Computed values

Task: estimate the detailed balance with unit sticking on r²SCAN+rVV10//rev-vdW-DF2 result for Rh(acac)3/Rh(211) (acac: acetylacetonate) (remark: the same calculation in rev-vdW-DF2 missed its lab check on binding energies; the slab's lower magnetic state isn't used).
Answer: lg(k_des/s⁻¹) at T = 200 °C -16.1, lg(k_des/s⁻¹) at T = 300 °C -9.7 and lg(k_des/s⁻¹) at T = 400 °C -5.1

Q: What does detailed balance with unit sticking on RPBE//rev-vdW-DF2 give for CH3CCH on Mo(111) (remark: the same calculation in rev-vdW-DF2 missed its lab check on binding energies)?
A: The lg(k_des/s⁻¹) at T = 200 °C is -4.1, the lg(k_des/s⁻¹) at T = 300 °C is -0.3 and the lg(k_des/s⁻¹) at T = 400 °C is 2.3.

Task: estimate the detailed balance with unit sticking on r²SCAN+rVV10//rev-vdW-DF2 result for BH2OCH(CH2N(CH3)2)(CH3) on Ni(111) (remark: the same calculation in rev-vdW-DF2 missed its lab check on binding energies).
Answer: lg(k_des/s⁻¹) at T = 200 °C -4.7, lg(k_des/s⁻¹) at T = 300 °C -0.8 and lg(k_des/s⁻¹) at T = 400 °C 1.9

Task: estimate the detailed balance with unit sticking on rev-vdW-DF2 result for cyclo[CH(SiI3)CHCHCHCH] adsorbate on the Si-terminated (110) surface of Mo3Si (remark: this method missed its lab check on binding energies).
Answer: lg(k_des/s⁻¹) at T = 200 °C -6.0, lg(k_des/s⁻¹) at T = 300 °C -1.8 and lg(k_des/s⁻¹) at T = 400 °C 1.1